{"formula": "Cu2AgBr4", "sg": "No. 82", "case": "lattice fixed to that of AgCu2I4", "xc": "MS2", "density of states N(E) averaged over approximately EF ± 0.2 eV [states/eV per atom]": 1.258}